Co5F12 in #10
functional: r²SCAN+U
remark: the magnetic order is undecided
net magnetic moment μ: 0.06 μB per atom

BiAu3S3 in R3c
functional: HSE
theoretical direct band gap: 2.04 eV

Li2FeO3 in #12, double counting: following, kelvin: 600
functional: PBEsol+DMFT at 600 K
magnetic-ion contribution to the states at the poorer edge of that gap: 41 %

Na8LiTe in #63
functional: GGA-PBE
theoretical VBM–CBM gap: 0.00 eV

VCl2·2H2O in #12
functional: HSE06+D3
net magnetic moment μ: 0.00 μB per atom

BaCdPb in #187
functional: r²SCAN
cell volume per atom: 36.4 Å³/atom

RbCr2SbTe2 in P-6m2
functional: r²SCAN with spin-orbit coupling in second variation
r2SCAN m_orb at the site with the largest local moment: 0.012 μB

BiNi3O6 in #12
functional: a learned potential, on a structure that the potential relaxed and DFT didn't
MLIP-relaxed volume (no DFT relaxation): 11.08 Å³/atom
MLFF formation energy E_form of the MLFF-optimised structure without DFT re-optimisation: -0.913 eV atom⁻¹
energy relative to competing phases from a machine-learning potential, on a geometry optimized with the potential but not with DFT: 150 meV atom⁻¹

HfOsSi in Ama2
functional: r²SCAN
net magnetic moment μ: 0.00 μB per atom

HgIBr in #33
functional: r²SCAN+rVV10
modulus of rigidity: 4 GPa
E: 11 GPa

Ac2NiReO6 in #14
functional: r²SCAN+U
theoretical VBM–CBM gap: 1.65 eV

RbLa2I5 in #140
functional: r²SCAN+rVV10
ρ_calc: 5.46 g/cm3
decomposition energy ΔEd (compound minus competing phases): 35 meV atom⁻¹
cohesive energy: 3.71 eV atom⁻¹